formula	symmetry	theory	mean interband ε2 from 800 to 2500 nm
rhombohedral Y₈CTe₃S₃	R3̄m, #166	r2SCAN+rVV10	18